compound  space group  method  shear modulus G [GPa]  elastic modulus [GPa]  Poisson's ratio (μ)  ρ [g/cm^3]  bulk modulus under hydrostatic loading [GPa]  A^U
tetragonal Bi1 P1 Sc2 Y2  I4mm, no. 107  r²SCAN  47.5  118  0.24  5.85  74.9  0.25
orthorhombic B4 C4 V7  Immm, no. 71  r²SCAN  223  535  0.20  5.67  299  0.09
Ga2TeS2  I41md  r2SCAN+rVV10  23.8  57.4  0.21  4.34  32.7  0.11
cubic Cu1 Pt1 Sc2  Fm-3m, no. 225  r²SCAN  45.7  122  0.34  8.36  124  0.22
rhombohedral Nd1 Se2 Tl1  R-3m, no. 166  r2SCAN+rVV10  24.5  61.8  0.26  6.92  43.1  0.93
tetragonal Au4 La1 Zn2  I4/mmm, no. 139  r²SCAN  26.3  73.3  0.39  13.2  112  0.99
Mg2CdSe3  Cc  r2SCAN+rVV10  16.2  43.9  0.36  4.11  51.6  1.3
monoclinic Mo2 Nb1 V6  C2/m, no. 12  r²SCAN  48.5  134  0.38  7.60  190  1.3
hexagonal Al12 Co4 Y3  P63/mmc, no. 194  r²SCAN  97.6  231  0.18  4.64  121  0.01
tetragonal As1 Ni5 Te2  I4/mmm, no. 139  r2SCAN+rVV10  27.0  67.3  0.24  8.03  43.7  2.4
ZnBeS2  Cm  r²SCAN  49.3  124  0.26  3.41  87.1  0.56
tetragonal Ti1 Zn3 Zr4  P4/mmm, no. 123  r²SCAN  38.2  102  0.34  6.65  107  1.6
tetragonal Cu1 In3 Sb2 Te2  P-4m2, no. 115  r2SCAN+rVV10  21.5  56.3  0.31  5.84  48.6  0.72
HfTi4Sn  P6/mmm  r²SCAN  63.1  158  0.26  7.28  108  0.59
tetragonal Ga1 Ir2 Ti1 Y1  I-4m2, no. 119  r²SCAN  26.3  74.7  0.42  10.7  154  1.7
LiAu3  Pm-3m  r²SCAN  23.6  66.1  0.40  15.2  114  0.67